compound	symmetry	theory	result
LiAuH2	No. 166	PBEsol+D3	C44 27.66 GPa; Poisson's ratio (Voigt–Reuss–Hill average) 0.281; v_L (polycrystal) 3.144 km s⁻¹; shear sound speed (polycrystalline) 1.736 km s⁻¹; Debye temperature Θ_D from the average sound velocity 272.3 K
ordered LiCdP0.5Sb0.5	No. 160	GGA-PBEsol	C44 28.53 GPa; Poisson's ratio (Voigt–Reuss–Hill average) 0.258; v_L (polycrystal) 4.154 km s⁻¹; shear sound speed (polycrystalline) 2.372 km s⁻¹; Debye temperature Θ_D from the average sound velocity 283.1 K
ordered InP0.5As0.25Sb0.25	No. 111	GGA-PBEsol	C44 33.60 GPa; Poisson's ratio (Voigt–Reuss–Hill average) 0.300; empirical-model Hv 3.888 GPa; v_L (polycrystal) 4.140 km s⁻¹; shear sound speed (polycrystalline) 2.211 km s⁻¹; Debye temperature Θ_D from the average sound velocity 241.3 K
MgZrRuRh	No. 216	HSEsol	C44 76.65 GPa; Poisson's ratio (Voigt–Reuss–Hill average) 0.298; v_L (polycrystal) 5.793 km s⁻¹; shear sound speed (polycrystalline) 3.105 km s⁻¹; Debye temperature Θ_D from the average sound velocity 413.6 K
Ca3PBr3	No. 221	GGA-PBEsol	C44 18.57 GPa; Poisson's ratio (Voigt–Reuss–Hill average) 0.235; v_L (polycrystal) 4.735 km s⁻¹; shear sound speed (polycrystalline) 2.786 km s⁻¹; Debye temperature Θ_D from the average sound velocity 303.0 K
ordered In0.25Al0.75As0.25Sb0.75	No. 160	PET-OMAD-S (machine-learned potential)	C44 21.58 GPa; Poisson's ratio (Voigt–Reuss–Hill average) 0.291; empirical-model Hv 3.697 GPa; v_L (polycrystal) 4.257 km s⁻¹; shear sound speed (polycrystalline) 2.309 km s⁻¹; Debye temperature Θ_D from the average sound velocity 250.4 K
ordered RhIn0.2Al0.8	No. 123	MACE-MPA-0 (machine-learned potential)	C44 96.58 GPa; Poisson's ratio (Voigt–Reuss–Hill average) 0.289; v_L (polycrystal) 5.905 km s⁻¹; shear sound speed (polycrystalline) 3.216 km s⁻¹; Debye temperature Θ_D from the average sound velocity 440.5 K
Ga6AlP3As4	No. 160	PET-OMAD-S (machine-learned potential)	C44 34.66 GPa; Poisson's ratio (Voigt–Reuss–Hill average) 0.262; empirical-model Hv 5.995 GPa; v_L (polycrystal) 5.172 km s⁻¹; shear sound speed (polycrystalline) 2.937 km s⁻¹; Debye temperature Θ_D from the average sound velocity 349.1 K
Cd2Hg2SSe3	P3m1	GGA-PBEsol	C44 12.23 GPa; Poisson's ratio (Voigt–Reuss–Hill average) 0.376; v_L (polycrystal) 3.291 km s⁻¹; shear sound speed (polycrystalline) 1.468 km s⁻¹; Debye temperature Θ_D from the average sound velocity 162.9 K
HfTaZn2	No. 123	PET-OMat-S (machine-learned potential)	C44 91.46 GPa; Poisson's ratio (Voigt–Reuss–Hill average) 0.320; v_L (polycrystal) 4.018 km s⁻¹; shear sound speed (polycrystalline) 2.067 km s⁻¹; Debye temperature Θ_D from the average sound velocity 267.7 K
Zr6Ti4AgAu	No. 139	PET-MAD-S 1.6 (machine-learned potential)	C44 55.05 GPa; Poisson's ratio (Voigt–Reuss–Hill average) 0.350; v_L (polycrystal) 4.313 km s⁻¹; shear sound speed (polycrystalline) 2.074 km s⁻¹; Debye temperature Θ_D from the average sound velocity 254.4 K
ZnAt2	No. 122	PET-MAD-S 1.6 (machine-learned potential)	C44 10.87 GPa; Poisson's ratio (Voigt–Reuss–Hill average) 0.275; v_L (polycrystal) 1.789 km s⁻¹; shear sound speed (polycrystalline) 0.996 km s⁻¹; Debye temperature Θ_D from the average sound velocity 96.88 K